Within r²SCAN+rVV10, an isolated Ni adatom on free-standing 1H-phase monolayer MoS2 with one S vacancy in the top surface, strained biaxially by +2% (tensile) (saddle-point geometry for through-sheet diffusion) is found to have an energy required to deform the sheet of 2.49 eV.
Sr/h-BN (one Sr atom, pristine unsupported monolayer) (saddle-point geometry for through-sheet diffusion) was studied in r²SCAN+rVV10, where its energy required to deform the sheet equals 14.11 eV.
Within r²SCAN+rVV10, Au single atom on pristine 1T-phase PtSe2 monolayer, free-standing (saddle-point geometry for through-sheet diffusion) is found to have an energy required to deform the sheet of 4.41 eV.
Within r²SCAN+rVV10, Rh adatom on free-standing 1L 1H-MoS2 with one top-face S atom exchanged for O (saddle-point geometry for through-sheet diffusion) is found to have an energy required to deform the sheet of 6.98 eV.